PBEsol ΔSCF on HSE06 geometries predicts that a Ge atom (bonded to 1 N at 1.92 Å and 3 Ge at 2.43 to 2.54 Å; bonded to the added N; 1.9 Å into the Ge from the interface) at a Ge dangling bond (backed by three Ge) with N in place of the Ge (charge 0; 1.1 Å into the Ge from the interface) in a stack of Al2O3 on Ge(001) (remark: atoms' shifts narrowly missed their lab check; one small model of the interface) has a ΔEB(Ge 2p) relative to the same atom in the defect-free system of 0.38 eV, a Ge 2p ΔBE, initial-state part (with defect minus without, same atom) of 0.36 eV and a screening part of the defect-induced Ge 2p core-level shift (same atom, with vs. without the defect) of 0.02 eV.